First-principles data

formula  case  theory  remark  result
H_i near the interfaces of the HfO2/SiO2/Si(110) stack  0.1 Å into the Si from interface 1, the upper (110) face of Si against SiO2, bonded to 1 O at charge +1, bonded to 1 Si at charge -1, Fermi level at the VBM of Si, against H2 molecules  HSE06  one site in one model; its rebonding leaves an atom further out short of a bond; not checked against measurements  ΔEf, charge state 0 1.19 eV
Si4O5N2 on (001)-oriented Si  O atom (bonded to 2 Si at 1.60 to 1.61 Å with an angle of 164°; 3.5 Å from the defect's centre; 0.6 Å into the amorphous Si4O5N2 from the interface) at a Si dangling bond (backed by three Si, a model of the Pb1 centre) with added SH (charge 0; 0.4 Å into the Si from the interface) in a stack  HSE06  one small model of the interface  ground-state IAO charge of O -0.90 e
hydroxylated α-Al2O3(0001), with 5.1 terminal OH and 5.1 bridging OH per nm²  reaction O-H* + MgCp2 → O-Mg(C5H5)* + CpH (first ligand exchange), in-plane supercell area of 1.37 nm²  HSE06-D3(BJ)//r²SCAN+rVV10  other bonds change too  calculated band gap of the thin slab after the reaction step (surface states included, any gas-phase product removed) 4.58 eV; top of the slab's occupied states referenced to vacuum after the step once any gaseous product has left -6.06 eV; E_LUMO of the reacted slab vs. vacuum (any gas-phase product removed) -1.48 eV
protolytic cleavage of a ligand from HfI4 by (CH3)3CNH2 yielding Hf((CH3)3CNH)I3 and HI in the gas phase  -  r²SCAN-D4//ωB97X-D3(BJ)  the same calculation in ωB97M-V missed its lab check on activation energies  enthalpy of the singlet transition state relative to the separated reactants at 298 K 48.4 kJ mol⁻¹